compound	case	functional	result
GaN (wurtzite), B content 16.7% of cation sites	(0001) film at +1% biaxial strain, one quasi-random Ga40B8N48 cell	r²SCAN+rVV10	effective number of nearest neighbors of Ga 4.0; average length of bonds to Ga 1.942 Å; effective number of nearest neighbors of B 3.8; average length of bonds to B 1.642 Å; effective number of nearest neighbors of N 3.4; average length of bonds to N 1.845 Å
gallium-doped Hf0.5Zr0.5O2 in the polar Pca2_1 phase, Ga on 6.25% of cation sites with compensating V_O on 1.56% of O sites	(001) film at +2% biaxial strain, one quasi-random Hf15Zr15Ga2O63 cell	r²SCAN+rVV10	effective number of nearest neighbors of Ga 4.6; average length of bonds to Ga 1.951 Å; effective number of nearest neighbors of Hf 6.4; average length of bonds to Hf 2.134 Å; effective number of nearest neighbors of Zr 6.4; average length of bonds to Zr 2.144 Å
Ga0.75Sc0.25N (wurtzite, compensated vacancies, cation sites 4.17% vacant, N sites 4.17% vacant)	stress-free, one quasi-random Ga34Sc12N46 cell	r²SCAN+rVV10	effective number of nearest neighbors of Ga 3.9; average length of bonds to Ga 1.946 Å; effective number of nearest neighbors of Sc 3.9; average length of bonds to Sc 2.094 Å; effective number of nearest neighbors of N 3.8; average length of bonds to N 1.973 Å
Al-doped rocksalt Ga0.75Sc0.25N with 16.7% of the cation sites substituted	stress-free, one quasi-random Ga28Sc12Al8N48 cell	r²SCAN+rVV10	effective number of nearest neighbors of Ga 5.9; average length of bonds to Ga 2.118 Å; effective number of nearest neighbors of Sc 6.0; average length of bonds to Sc 2.183 Å; effective number of nearest neighbors of Al 5.9; average length of bonds to Al 2.076 Å
layered hexagonal (held flat) Ga0.75Sc0.25N with Lu on 2.08% of the cation sites	stress-free, one quasi-random Ga35Sc12LuN48 cell	r²SCAN+rVV10	effective number of nearest neighbors of Ga 3.9; average length of bonds to Ga 1.989 Å; effective number of nearest neighbors of Sc 4.6; average length of bonds to Sc 2.120 Å; effective number of nearest neighbors of Lu 4.7; average length of bonds to Lu 2.180 Å
vacancy-compensated antipolar Pbca-Hf0.5Zr0.5O2 (3.12 cation% Ga, 3.12 cation% Sc, 1.56% of O sites vacant)	stress-free, one quasi-random Hf15Zr15GaScO63 cell	r²SCAN+rVV10	effective number of nearest neighbors of Ga 5.0; average length of bonds to Ga 1.966 Å; effective number of nearest neighbors of Hf 6.8; average length of bonds to Hf 2.133 Å; effective number of nearest neighbors of Zr 6.7; average length of bonds to Zr 2.141 Å
ZrO2 with the monoclinic P21/c structure, Ga acceptors on 6.25% of the cation sublattice, O-site vacancies (1.56%) providing charge compensation	clamped to the polar phase's (001) plane at -1% biaxial strain, in its own lowest orientation, one quasi-random Zr30Ga2O63 cell	r²SCAN+rVV10	effective number of nearest neighbors of Ga 5.2; average length of bonds to Ga 1.988 Å; effective number of nearest neighbors of Zr 6.6; average length of bonds to Zr 2.127 Å; effective number of nearest neighbors of O 3.3; average length of bonds to O 2.120 Å
GaN (wurtzite), Y content 8.33% of cation sites	(0001) film at -3% biaxial strain, one quasi-random Ga44Y4N48 cell	r²SCAN+rVV10	effective number of nearest neighbors of Ga 4.0; average length of bonds to Ga 1.926 Å; effective number of nearest neighbors of Y 4.0; average length of bonds to Y 2.170 Å; effective number of nearest neighbors of N 3.9; average length of bonds to N 1.934 Å
wurtzite GaN with Y on 33.3% of the cation sites	(0001) film at -3% biaxial strain, one quasi-random Ga32Y16N48 cell	r²SCAN+rVV10	effective number of nearest neighbors of Ga 4.0; average length of bonds to Ga 1.954 Å; effective number of nearest neighbors of Y 4.0; average length of bonds to Y 2.214 Å; effective number of nearest neighbors of N 3.6; average length of bonds to N 2.000 Å
wurtzite GaN doped with O (6.25% of anion sites), charge-compensated by cation vacancies (2.08% of cation sites)	stress-free, Ga47N45O3 cell	r²SCAN+rVV10	effective number of nearest neighbors of Ga 4.0; average length of bonds to Ga 1.939 Å; effective number of nearest neighbors of N 4.0; average length of bonds to N 1.941 Å; effective number of nearest neighbors of O 3.0; average length of bonds to O 1.896 Å
Sc-substituted GaN in the layered hexagonal phase, kept flat, with Sc at 37.5% cation-site occupancy	stress-free, one quasi-random Ga30Sc18N48 cell	r²SCAN+rVV10	effective number of nearest neighbors of Ga 4.1; average length of bonds to Ga 2.007 Å; effective number of nearest neighbors of Sc 4.7; average length of bonds to Sc 2.125 Å; effective number of nearest neighbors of N 4.3; average length of bonds to N 2.049 Å
Sc-substituted GaN in the layered hexagonal phase, kept flat, with Sc at 8.33% cation-site occupancy	clamped to the wurtzite phase's (0001) plane at -2% biaxial strain, one quasi-random Ga44Sc4N48 cell	r²SCAN+rVV10	effective number of nearest neighbors of Ga 3.1; average length of bonds to Ga 1.826 Å; effective number of nearest neighbors of Sc 4.2; average length of bonds to Sc 2.050 Å; effective number of nearest neighbors of N 3.1; average length of bonds to N 1.836 Å
GaN (wurtzite), B content 20.8% of cation sites	stress-free, one quasi-random Ga38B10N48 cell	r²SCAN+rVV10	effective number of nearest neighbors of Ga 4.0; average length of bonds to Ga 1.933 Å; effective number of nearest neighbors of B 3.7; average length of bonds to B 1.606 Å; effective number of nearest neighbors of N 3.2; average length of bonds to N 1.793 Å
layered hexagonal GaN co-doped with 4.17 cat% Zn and 4.17 cat% Hf, held flat	stress-free, one quasi-random Ga44Zn2Hf2N48 cell	r²SCAN+rVV10	effective number of nearest neighbors of Ga 3.5; average length of bonds to Ga 1.941 Å; effective number of nearest neighbors of Zn 3.4; average length of bonds to Zn 2.002 Å; effective number of nearest neighbors of Hf 4.4; average length of bonds to Hf 2.075 Å
wurtzite-type GaN with zinc substituted on 8.33% and tantalum on 4.17% of the cation sites	stress-free, one quasi-random Ga42Zn4Ta2N48 cell	r²SCAN+rVV10	effective number of nearest neighbors of Ga 4.0; average length of bonds to Ga 1.945 Å; effective number of nearest neighbors of Zn 4.0; average length of bonds to Zn 2.019 Å; effective number of nearest neighbors of Ta 4.0; average length of bonds to Ta 1.943 Å
Ga-Nb co-doped m-ZrO2 (P21/c), 12.5 cat% Ga and 12.5 cat% Nb	stress-free, one quasi-random Zr24Ga4Nb4O64 cell	r²SCAN+rVV10	effective number of nearest neighbors of Ga 5.3; average length of bonds to Ga 1.989 Å; effective number of nearest neighbors of Zr 6.5; average length of bonds to Zr 2.128 Å; effective number of nearest neighbors of Nb 6.1; average length of bonds to Nb 2.023 Å